First-principles data

CCSD(T)//ωB97X-D3(BJ) gives the Au⁺ + O⁻ ion-pair channel in gas-phase electron–AuO collisions (remark: not checked against measurements; includes a large, rough spin-orbit shift) a thermochemical threshold energy at 0 K of 9.95 eV.
PBE0-D3(BJ)//ωB97X-D3(BJ) gives the gas-phase ion-pair formation e⁻ + ZnCl(OSiH3) → Zn(OSiH3)⁺ + Cl⁻ + e⁻ (remark: not checked against measurements) a thermochemical threshold energy at 0 K of 9.64 eV.
r2SCAN-D4//ωB97X-D3(BJ) gives H⁻ production by DEA to gas-phase CHF₂CF₂CHF₂ with CHF₂CF₂CF₂ as the neutral fragment (parent molecule: 1,1,2,2,3,3-hexafluoropropane) (remark: not checked against measurements) a thermochemical threshold energy at 0 K of 3.42 eV.
r2SCAN-D4//ωB97X-D3(BJ) gives the reaction SnO₂(g) + e⁻ → SnO⁺(g) + O⁻(g) + e⁻ (remark: not checked against measurements) a thermochemical threshold energy at 0 K of 10.71 eV.
B2GP-PLYP-D3(BJ)//ωB97X-D3(BJ) predicts that the gas-phase dissociative electron attachment e⁻ + SeMe(vinyl) → SeMe⁻ + C2H3 (remark: not checked against measurements) has a thermochemical threshold energy at 0 K of 1.45 eV.
CCSD(T)//ωB97X-D3(BJ) gives the gas-phase ion-pair formation e⁻ + GaMe2F → GaMe2⁺ + F⁻ + e⁻ (remark: not checked against measurements) a thermochemical threshold energy at 0 K of 8.51 eV.
r2SCAN-D4//ωB97X-D3(BJ) gives the reaction ZrOCl₂(g) + e⁻ → ZrCl₂⁺(g) + O⁻(g) + e⁻ (remark: not checked against measurements) a thermochemical threshold energy at 0 K of 13.27 eV.
r2SCAN-D4//ωB97X-D3(BJ) predicts that the gas-phase dissociative ionization e⁻ + PdCp(allyl) → Pd(allyl)⁺ + Cp + 2 e⁻ (remark: not checked against measurements) has a thermochemical threshold energy at 0 K of 9.60 eV.
B2GP-PLYP-D3(BJ)//ωB97X-D3(BJ) gives the gas-phase ion-pair formation e⁻ + In(SiCl3)Cl2 → InCl2⁻ + SiCl3⁺ + e⁻ (remark: not checked against measurements) a thermochemical threshold energy at 0 K of 7.04 eV.
PBE0-D3(BJ)//ωB97X-D3(BJ) gives the gas-phase dissociative electron attachment e⁻ + MgH(OEt) → Mg(OEt)⁻ + H (remark: not checked against measurements) a thermochemical threshold energy at 0 K of 1.60 eV.
CCSD(T)//ωB97X-D3(BJ) gives the gas-phase dissociative electron attachment e⁻ + InH3(PMe3) → InH2(PMe3)⁻ + H (remark: not checked against measurements) a thermochemical threshold energy at 0 K of 2.15 eV.
r2SCAN-D4//ωB97X-D3(BJ) gives the gas-phase dissociative ionization e⁻ + Cu(acac)(C2H4) → Cu(C2H4)⁺ + acac + 2 e⁻ (acac: acetylacetonato) (remark: not checked against measurements) a thermochemical threshold energy at 0 K of 11.11 eV.
B2GP-PLYP-D3(BJ)//ωB97X-D3(BJ) gives the HOB(OH)B(O)OH⁻ + H dissociation channel of electron attachment to an isolated B₂(OH)₄ molecule (parent molecule: tetrahydroxydiboron) (remark: not checked against measurements) a thermochemical threshold energy at 0 K of 1.53 eV.
r2SCAN-D4//ωB97X-D3(BJ) predicts that the gas-phase ion-pair formation e⁻ + SiH2Ph → SiHPh⁺ + H⁻ + e⁻ (remark: not checked against measurements) has a thermochemical threshold energy at 0 K of 9.95 eV.
PBE0-D3(BJ)//ωB97X-D3(BJ) gives the gas-phase ion-pair formation e⁻ + ZnMe(Me-amd) → ZnMe⁺ + Me-amd⁻ + e⁻ (Me-amd: N,N'-dimethylacetamidinato) (remark: not checked against measurements) a thermochemical threshold energy at 0 K of 9.25 eV.
CCSD(T)//ωB97X-D3(BJ) gives S⁻ production by DEA to gas-phase MoSCl₄ with MoCl₄ as the neutral fragment (remark: not checked against measurements; some of this molecule's thresholds have a large triples correction) a thermochemical threshold energy at 0 K of 0.91 eV.